Ta2Rh2Cu2Ni3Pt3 in No. 160, 1 + 1 superlattice
functional: PET-OMat-S (machine-learned potential)
energy of formation: -0.2 eV per atom

GaVO4 in No. 82
functional: RPA@r2SCAN
energy of formation: -2.1 eV per atom

ordered Hf0.5Ti0.5Te2 in No. 12
functional: HSE06+D3(BJ)
remark: doubtful: it includes the strain energy of another functional's geometry
energy of formation: -0.9 eV per atom

Sc2Cu4Al3Ga3 in No. 191, 2 + 2 superlattice
functional: DFT (PBEsol)
energy of formation: -0.3 eV per atom

Gd4BiSbO4 in Pmmn, 2 + 2 superlattice
functional: MACE-MPA-0 (machine-learned potential)
energy of formation: -2.8 eV per atom

Cu3Ag3In2 in No. 166, 1 + 1 superlattice
functional: r2SCAN meta-GGA
energy of formation: 0.1 eV per atom

BaPdRuSiGe in No. 21, 2 + 2 superlattice
functional: DFT (PBEsol)
energy of formation: -0.6 eV per atom

MnRhCoAl in No. 216
functional: HSE06 hybrid DFT
remark: doubtful: it includes the strain energy of another functional's geometry
energy of formation: -0.6 eV per atom